r2SCAN with the coupling to phonons run on Al7B18 (R-3m), spin-orbit: if heavy finished: Sommerfeld coefficient γ in r2SCAN, with any correction for spin-orbit coupling = 13.92 mJ/(mol K²)
r2SCAN with the coupling to phonons run on Y4Cu2Cd3 (P2/m) finished: Sommerfeld coefficient γ in r2SCAN, with any correction for spin-orbit coupling = 22.72 mJ/(mol K²)
r2SCAN with the coupling to phonons run on Pd12P2H5 (P4mm), spin-orbit: if heavy finished: Sommerfeld coefficient γ in r2SCAN, with any correction for spin-orbit coupling = 26.74 mJ/(mol K²)
r2SCAN with the coupling to phonons run on Ti4Nb4C5N3 (R-3m), spin-orbit: if heavy finished: Sommerfeld coefficient γ in r2SCAN, with any correction for spin-orbit coupling = 22.53 mJ/(mol K²)
Eliashberg theory (on r2SCAN's linear response, with PBEsol's spin-orbit correction) run on Ta3SiC (Cmcm) finished: Sommerfeld coefficient γ in r2SCAN, with any correction for spin-orbit coupling = 7.92 mJ/(mol K²), superconducting temperature by anisotropic Eliashberg theory in r2SCAN, with any correction for spin-orbit coupling = 2.4 K, electron-phonon coupling λ = 0.54, superconducting temperature by isotropic Eliashberg theory = 2.2 K, spread of the superconducting gap over the Fermi surface in r2SCAN, with any correction for spin-orbit coupling = 32 %, London penetration depth without defects in r2SCAN, with any correction for spin-orbit coupling = 68 nm
r2SCAN with the coupling to phonons run on MgNbB4 (P6/mmm), spin-orbit: if heavy finished: Sommerfeld coefficient γ in r2SCAN, with any correction for spin-orbit coupling = 6.12 mJ/(mol K²)
r2SCAN with the coupling to phonons run on Nb2V2C3 (C2/m) finished: Sommerfeld coefficient γ in r2SCAN, with any correction for spin-orbit coupling = 11.52 mJ/(mol K²)
r2SCAN with the coupling to phonons run on Y4CN (Imma) finished: Sommerfeld coefficient γ in r2SCAN, with any correction for spin-orbit coupling = 10.69 mJ/(mol K²)
r2SCAN with the coupling to phonons run on Ca2Mo2C3 (C2/m), spin-orbit: if heavy finished: Sommerfeld coefficient γ in r2SCAN, with any correction for spin-orbit coupling = 10.11 mJ/(mol K²)
Eliashberg theory (on r2SCAN's linear response, with PBEsol's spin-orbit correction) run on full-Heusler ScNi2Sn finished: Sommerfeld coefficient γ in r2SCAN, with any correction for spin-orbit coupling = 7.65 mJ/(mol K²), superconducting temperature by anisotropic Eliashberg theory in r2SCAN, with any correction for spin-orbit coupling = 1.0 K, electron-phonon coupling λ = 0.49, superconducting temperature by isotropic Eliashberg theory = 0.9 K, London penetration depth without defects in r2SCAN, with any correction for spin-orbit coupling = 61 nm, coherence length without defects in r2SCAN, with any correction for spin-orbit coupling = 432 nm
r2SCAN with the coupling to phonons run on Ti6Si2B (P-62m), spin-orbit: if heavy finished: Sommerfeld coefficient γ in r2SCAN, with any correction for spin-orbit coupling = 12.41 mJ/(mol K²)
r2SCAN with the coupling to phonons run on MoB4 (molybdenum tetraboride) (R-3m), spin-orbit: if heavy finished: Sommerfeld coefficient γ in r2SCAN, with any correction for spin-orbit coupling = 2.48 mJ/(mol K²)
r2SCAN with the coupling to phonons run on Sc3GaO (Pm-3m), spin-orbit: if heavy finished: Sommerfeld coefficient γ in r2SCAN, with any correction for spin-orbit coupling = 9.59 mJ/(mol K²)
r2SCAN with the coupling to phonons run on NaTl-type LiZn (Fd-3m), spin-orbit: if heavy finished: Sommerfeld coefficient γ in r2SCAN, with any correction for spin-orbit coupling = 1.99 mJ/(mol K²)
r2SCAN with the coupling to phonons run on Ti2BN (Cmcm) finished: Sommerfeld coefficient γ in r2SCAN, with any correction for spin-orbit coupling = 4.75 mJ/(mol K²)
r2SCAN with the coupling to phonons run on YZr2N3 (P-3m1), spin-orbit: if heavy finished: Sommerfeld coefficient γ in r2SCAN, with any correction for spin-orbit coupling = 6.11 mJ/(mol K²)
r2SCAN with the coupling to phonons run on Cu4AgBe3 (P4/mmm), spin-orbit: if heavy finished: Sommerfeld coefficient γ in r2SCAN, with any correction for spin-orbit coupling = 6.24 mJ/(mol K²)
r2SCAN with the coupling to phonons run on Zr8N5 (P-4m2) finished: Sommerfeld coefficient γ in r2SCAN, with any correction for spin-orbit coupling = 14.54 mJ/(mol K²)
Eliashberg theory (on r2SCAN's linear response, with PBEsol's spin-orbit correction) run on Hf4TaN4 (I4/m) finished: Sommerfeld coefficient γ in r2SCAN, with any correction for spin-orbit coupling = 8.80 mJ/(mol K²), superconducting temperature by anisotropic Eliashberg theory in r2SCAN, with any correction for spin-orbit coupling = 1.5 K, electron-phonon coupling λ = 0.48, superconducting temperature by isotropic Eliashberg theory = 1.4 K, London penetration depth without defects in r2SCAN, with any correction for spin-orbit coupling = 68 nm, coherence length without defects in r2SCAN, with any correction for spin-orbit coupling = 301 nm
r2SCAN with the coupling to phonons run on MgSc5S6 (P-3m1), spin-orbit: if heavy finished: Sommerfeld coefficient γ in r2SCAN, with any correction for spin-orbit coupling = 23.25 mJ/(mol K²)
Eliashberg theory (on r2SCAN's linear response, with PBEsol's spin-orbit correction) run on TaWN (P4/nmm) finished: Sommerfeld coefficient γ in r2SCAN, with any correction for spin-orbit coupling = 2.08 mJ/(mol K²), superconducting temperature by anisotropic Eliashberg theory in r2SCAN, with any correction for spin-orbit coupling = 5.4 K, electron-phonon coupling λ = 0.41, superconducting temperature by isotropic Eliashberg theory = 0.5 K, spread of the superconducting gap over the Fermi surface in r2SCAN, with any correction for spin-orbit coupling = 239 %, London penetration depth without defects in r2SCAN, with any correction for spin-orbit coupling = 45 nm
r2SCAN with the coupling to phonons run on Ti2NbO (Cmmm), spin-orbit: if heavy finished: Sommerfeld coefficient γ in r2SCAN, with any correction for spin-orbit coupling = 5.11 mJ/(mol K²)
r2SCAN with the coupling to phonons run on NiV2Se6 (C2/m), spin-orbit: if heavy finished: Sommerfeld coefficient γ in r2SCAN, with any correction for spin-orbit coupling = 8.62 mJ/(mol K²)
r2SCAN with the coupling to phonons run on CuRuSe4 (P21/c), spin-orbit: if heavy finished: Sommerfeld coefficient γ in r2SCAN, with any correction for spin-orbit coupling = 9.23 mJ/(mol K²)
r2SCAN with the coupling to phonons run on Ti7Al (P-6m2), spin-orbit: if heavy finished: Sommerfeld coefficient γ in r2SCAN, with any correction for spin-orbit coupling = 23.72 mJ/(mol K²)
Eliashberg theory (on r2SCAN's linear response, with PBEsol's spin-orbit correction) run on MgSn2Sb2 (Cmc21) finished: Sommerfeld coefficient γ in r2SCAN, with any correction for spin-orbit coupling = 3.45 mJ/(mol K²), superconducting temperature by anisotropic Eliashberg theory in r2SCAN, with any correction for spin-orbit coupling = 1.1 K, electron-phonon coupling λ = 0.62, superconducting temperature by isotropic Eliashberg theory in r2SCAN, with any correction for spin-orbit coupling = 1.1 K, London penetration depth without defects in r2SCAN, with any correction for spin-orbit coupling = 139 nm, coherence length without defects in r2SCAN, with any correction for spin-orbit coupling = 354 nm
r2SCAN with the coupling to phonons run on Ca2Mg3In (R-3m) finished: Sommerfeld coefficient γ in r2SCAN, with any correction for spin-orbit coupling = 11.06 mJ/(mol K²)
r2SCAN with the coupling to phonons run on MgZr3Tc8 (P3m1), spin-orbit: if heavy finished: Sommerfeld coefficient γ in r2SCAN, with any correction for spin-orbit coupling = 50.73 mJ/(mol K²)
r2SCAN with the coupling to phonons run on MnGaSi (I4/mmm) finished: Sommerfeld coefficient γ in r2SCAN, with any correction for spin-orbit coupling = 3.60 mJ/(mol K²)
r2SCAN with the coupling to phonons run on VRh3 (Pm-3m), spin-orbit: if heavy finished: Sommerfeld coefficient γ in r2SCAN, with any correction for spin-orbit coupling = 6.11 mJ/(mol K²)
r2SCAN with the coupling to phonons run on ScZrC2 (R-3m), spin-orbit: if heavy finished: Sommerfeld coefficient γ in r2SCAN, with any correction for spin-orbit coupling = 6.47 mJ/(mol K²)
r2SCAN with the coupling to phonons run on Y3Ni2B2N3 (I4/mmm), spin-orbit: if heavy finished: Sommerfeld coefficient γ in r2SCAN, with any correction for spin-orbit coupling = 8.74 mJ/(mol K²)